Calculated properties

triclinic Ag1 Au3 Pt1 (P1); PET-OMat-S (machine-learned potential); G_VRH: 25.36 GPa; isotropic Young's modulus in the Voigt–Reuss–Hill (VRH) scheme: 71.80 GPa; highest phonon frequency at q = 0 for the cell used in the calculation: 159.7 cm⁻¹; alloy formation enthalpy from the C2/m parent compounds Au4Ag and Pt4Ag: 5.914 meV atom⁻¹
rhombohedral Hf1 O6 Sn1 Zn2 (R3); SevenNet-0 (machine-learned potential); G_VRH: 68.65 GPa; isotropic Young's modulus in the Voigt–Reuss–Hill (VRH) scheme: 181.8 GPa; C11: 285.9 GPa; C12: 144.5 GPa; C13: 119.0 GPa; C33: 232.1 GPa
Cs5Sr2Bi2Sb (I4mm); PET-OMat-S+D3(BJ) (machine-learned potential); G_VRH: 8.03 GPa; isotropic Young's modulus in the Voigt–Reuss–Hill (VRH) scheme: 20.40 GPa; highest phonon frequency at q = 0 for the cell used in the calculation: 116.1 cm⁻¹; alloy formation enthalpy from the I4/mmm parent compounds Cs5Sr2Sb3 and Cs5Sr2Bi3: -4.541 meV atom⁻¹; ν_VRH: 0.270; polycrystalline longitudinal elastic wave velocity v_l: 2.343 km/s
cubic ordered ThAs0.75P0.25 (Im-3m); PET-MAD-S 1.6 (machine-learned potential); G_VRH: 13.40 GPa; isotropic Young's modulus in the Voigt–Reuss–Hill (VRH) scheme: 38.20 GPa; highest phonon frequency at q = 0 for the cell used in the calculation: 186.9 cm⁻¹; ν_VRH: 0.425; polycrystalline longitudinal elastic wave velocity v_l: 3.154 km/s; aggregate shear-wave velocity V_S: 1.136 km/s
tetragonal Ge3 Si2 Sn1 (I-4m2); DFT-PBEsol; G_VRH: 45.98 GPa; isotropic Young's modulus in the Voigt–Reuss–Hill (VRH) scheme: 113.4 GPa; C11: 139.8 GPa; C12: 23.95 GPa; C13: 47.97 GPa
orthorhombic B2 Mn1 V1 (Amm2); MACE-MPA-0 (machine-learned potential); G_VRH: 173.0 GPa; isotropic Young's modulus in the Voigt–Reuss–Hill (VRH) scheme: 415.5 GPa; ν_VRH: 0.201; polycrystalline longitudinal elastic wave velocity v_l: 8.654 km/s; aggregate shear-wave velocity V_S: 5.294 km/s; Debye temperature from elastic wave velocities: 850.2 K
NiCuAg (Cmcm); EAM (force field); G_VRH: 27.65 GPa; isotropic Young's modulus in the Voigt–Reuss–Hill (VRH) scheme: 76.90 GPa; highest phonon frequency at q = 0 for the cell used in the calculation: 227.3 cm⁻¹; alloy formation enthalpy from the I4/mmm parent compounds NiCu2 and NiAg2: 46.22 meV atom⁻¹; ν_VRH: 0.391; polycrystalline longitudinal elastic wave velocity v_l: 4.083 km/s
trigonal Cd2 Mg3 S3 Se3 Zn1 (P31m); SevenNet-0 (machine-learned potential); G_VRH: 17.67 GPa; isotropic Young's modulus in the Voigt–Reuss–Hill (VRH) scheme: 47.33 GPa; highest phonon frequency at q = 0 for the cell used in the calculation: 284.4 cm⁻¹; alloy formation enthalpy from the P3m1 parent compounds MgZnSSe and MgCdSSe: -2.788 meV atom⁻¹; ν_VRH: 0.339; polycrystalline longitudinal elastic wave velocity v_l: 4.374 km/s
cubic ordered InSb0.25P0.75 (P-43m); MACE-MPA-0+D3(BJ) (machine-learned potential); G_VRH: 23.36 GPa; isotropic Young's modulus in the Voigt–Reuss–Hill (VRH) scheme: 62.46 GPa; highest phonon frequency at q = 0 for the cell used in the calculation: 304.4 cm⁻¹; alloy formation enthalpy from the F-43m parent compounds InSb and InP: 34.11 meV atom⁻¹; ν_VRH: 0.337; Vickers hardness (empirical model): 3.528 GPa
orthorhombic Al2 As1 In2 P3 (Pmm2); PET-OMat-S (machine-learned potential); G_VRH: 36.18 GPa; isotropic Young's modulus in the Voigt–Reuss–Hill (VRH) scheme: 91.98 GPa
antiferrodistortive SrTiO3; DFT-PBEsol; G_VRH: 79.26 GPa; isotropic Young's modulus in the Voigt–Reuss–Hill (VRH) scheme: 207.6 GPa; C11: 318.8 GPa; C12: 92.38 GPa; C13: 119.3 GPa; C33: 341.2 GPa; vs experimental value: SrTiO3 (Pm-3m): shear modulus 116.8 GPa, Young's modulus 267 GPa
TaNbW2Si8 (P-1); PET-MAD-S 1.6 (machine-learned potential); G_VRH: 155.6 GPa; isotropic Young's modulus in the Voigt–Reuss–Hill (VRH) scheme: 359.0 GPa; highest phonon frequency at q = 0 for the cell used in the calculation: 386.6 cm⁻¹; alloy formation enthalpy from the C2/m parent compounds TaWSi4 and NbWSi4: 0.732 meV atom⁻¹; ν_VRH: 0.154; polycrystalline longitudinal elastic wave velocity v_l: 6.630 km/s
BaSrLa2Cu2B2O10 (P4); SevenNet-l3i5 (machine-learned potential); G_VRH: 36.04 GPa; isotropic Young's modulus in the Voigt–Reuss–Hill (VRH) scheme: 96.71 GPa; highest phonon frequency at q = 0 for the cell used in the calculation: 1197 cm⁻¹; alloy formation enthalpy from the P4bm parent compounds BaLaCuBO5 and SrLaCuBO5: 0.772 meV atom⁻¹; ν_VRH: 0.342; polycrystalline longitudinal elastic wave velocity v_l: 5.120 km/s
orthorhombic Hf1 O8 Si2 Sn1 (Pmmm); MACE-MPA-0 (machine-learned potential); G_VRH: 127.3 GPa; isotropic Young's modulus in the Voigt–Reuss–Hill (VRH) scheme: 321.8 GPa; highest phonon frequency at q = 0 for the cell used in the calculation: 822.0 cm⁻¹; alloy formation enthalpy from the Pmmm parent compounds Sn3HfO8 and Si3HfO8: 22.29 meV atom⁻¹
cubic ordered Cd0.25Hg0.75Se (P-43m); Stillinger-Weber (force field); G_VRH: 21.59 GPa; isotropic Young's modulus in the Voigt–Reuss–Hill (VRH) scheme: 56.91 GPa; C11: 74.24 GPa; C12: 41.00 GPa; C44: 25.72 GPa; ν_VRH: 0.318
tetragonal Lu1 N2 Y1 (P4/mmm); PET-MAD-S 1.6 (machine-learned potential); G_VRH: 135.6 GPa; isotropic Young's modulus in the Voigt–Reuss–Hill (VRH) scheme: 314.7 GPa; alloy formation enthalpy from the Fm-3m parent compounds YN and LuN: 21.24 meV atom⁻¹; ν_VRH: 0.161; polycrystalline longitudinal elastic wave velocity v_l: 6.221 km/s; aggregate shear-wave velocity V_S: 3.955 km/s